Calculated properties

## NbRuGe [P-6m2]
HSE06 hybrid DFT results
bulk modulus: 235 GPa

## orthorhombic Ga3In2As4Sb [Imm2]
DFT (PBEsol) results
bulk modulus: 59 GPa

## monoclinic Ni2VPO7 [Cm]
MACE-MPA-0 (machine-learned potential) results
bulk modulus: 128 GPa

## orthorhombic Sc2ZrO [Cmmm]
DFT (PBEsol) results
bulk modulus: 103 GPa

## tetragonal Cs2CrF5 [P4/mmm]
HISS results
bulk modulus: 26 GPa

## monoclinic Cs2H2S [C2/c]
PET-MAD-S 1.6 (machine-learned potential) results
bulk modulus: 16 GPa

## VAu5 [P4/mmm]
MACE-MPA-0 (machine-learned potential) results
remark: not the ground state
bulk modulus: 132 GPa

## monoclinic Zr2NiSn [P21/m]
DFT (PBEsol) results
bulk modulus: 124 GPa

## tetragonal La2Ru2GeSi [P4mm]
PET-MAD-S 1.6 (machine-learned potential) results
bulk modulus: 58 GPa

## hexagonal NaAgLiSb [P63mc]
PET-OMat-S (machine-learned potential) results
bulk modulus: 34 GPa

## rhombohedral Ti7VC4 [R3m]
MACE-MPA-0 (machine-learned potential) results
bulk modulus: 135 GPa

## tetragonal Zn8Al [I4/mmm]
DFT (PBEsol) results
bulk modulus: 87 GPa